Simulation summary

At the r2SCAN+SOC level, ZrTiZn (space group P4/nmm, no. 129) shows a calculated band gap of 0.00 eV.
At the HSE06 hybrid DFT level, ScInAlN₃ (space group P3m1, no. 156) (-1.5% strain applied along the [11̄00] axis) shows a calculated band gap of 2.82 eV.
According to GGA-PBEsol, BaAgO2 (space group Cmcm) (on the lattice of BaRhO2) has a DOS within ~0.2 eV of EF of 0.632 states/eV per atom.
At the r2SCAN meta-GGA level, Zr₄AgGa (space group I422, no. 97) shows a DOS within ~0.2 eV of EF of 1.039 states/eV per atom, a directionally averaged bare plasma frequency of 2.497 eV, an ωp (basal plane) of 2.029 eV, a bare c-axis plasma frequency ωp,c of 3.237 eV, a ρ0λ averaged over transport directions of 21.15 10⁻¹⁶ Ω m² and a resistivity–mean free path product in the basal plane of 26.24 10⁻¹⁶ Ω m².
According to GGA-PBEsol, Mg2Hg5S7 (space group R3m) has an average volume per atom of 24.5 Å³/atom.
According to GGA-PBEsol, Li₄SrSb₂ (space group R3̄m, no. 166) has a bulk elastic modulus of 32 GPa.
At the GFN1-xTB (tight binding) level, SnCGeSi₅ (space group Pmm2, no. 25) shows a maximum zone-centre vibrational frequency of the computational cell of 600.2 1/cm and a ΔH_mix relative to Sn₂GeSi₅ (Pmm2) and C₂GeSi₅ (Pmm2) of 151.5 meV atom⁻¹.
At the PBEsol+D3 level, BeMgSe2 (space group I-42d) shows a harmonic average of the effective mass of holes over crystal directions of 0.482 m_e.
According to GGA-PBEsol, Gd3Pd2Rh4In3 (space group Imm2) has a DOS within ~0.4 eV of EF of 0.574 states/eV per atom, a spin polarization near EF of 1.58 %, a maximum zone-centre vibrational frequency of the computational cell of 173.3 1/cm and a largest local magnetic moment (spin contribution) of 6.984 Bohr magnetons.
At the MACE-MPA-0 (machine-learned potential) level, Ba2LaTaO6 (space group R-3) (remark: without LO-TO splitting) shows a highest phonon wavenumber at q = 0 (without LO–TO splitting) of 740 1/cm.
According to PBE0, AgSc₂AsSe₂ (space group I4̄m2, no. 119) (in the unit cell of AgGa₂AsSe₂) has a calculated band gap of 2.11 eV.
At the PET-OMAD-S (machine-learned potential) level, Hf₄AlC₂Se (space group P6̄m2, no. 187) shows an average volume per atom of 15.9 Å³/atom.
According to r2SCAN meta-GGA, MgRhN (space group P4/mmm) has a unit-cell edge length a of 3.089 Å, a unit-cell parameter c of 3.841 Å, a density ρ of 6.398 g cm⁻³, a ⟨dNN⟩ of 2.009 Å and a mean Mg–neighbor distance (4 nearest neighbors) of 2.184 Å.
At the r2SCAN meta-GGA level, BaCdO₂ (space group P3₁21, no. 152) (remark: doubtful) shows a harmonic average of the effective mass of holes over crystal directions of 4.020 m_e.
According to r2SCAN meta-GGA, Rb₂NaRhH₆ (space group P3̄m1, no. 164) has a mean electronic dielectric constant ε∞ of 2.721, a zero-frequency electronic refractive index (directional average) of 1.649 and a Δn (ne − no) of -0.034.
At the PET-MAD-S 1.6+D3(BJ) (machine-learned potential) level, SrAg₂SiS₄ (space group I222, no. 23) shows a bulk elastic modulus of 53 GPa.